Calculated properties

compound  symmetry  method  formation energy [eV per atom]
HfZr₃N₄ (hafnium zirconium nitride)  Cmmm  DFT-r2SCAN  -1.93
Nb5S2  I4/mmm  DFT-r2SCAN  -0.66